Simulation summary

| Compound | Case | Functional | Remark | Average initial-state O 1s core-level shift relative to the mean line in amorphous ZrO₂ 3 to 5.5 Å from the metal [eV] | Lower end of the range of initial-state O 1s XPS shifts relative to the mean line 3 to 5.5 Å away from the metal in amorphous ZrO₂ [eV] | Maximum initial-state contribution to the O 1s binding-energy shift, measured from the mean line 3 to 5.5 Å into the amorphous ZrO₂ from the metal [eV] |
|---|---|---|---|---|---|---|
| ZrO₂ (amorphous) between the (111) faces of two platinum electrodes | model's 23 O atoms bonded to four Zr in the amorphous ZrO2 in a stack | PBEsol on r2SCAN geometries | atoms' shifts narrowly missed their lab check; one small model of the interface; the shift's zero is unsure by a few tenths of an eV | 0.01 | -0.43 | 0.63 |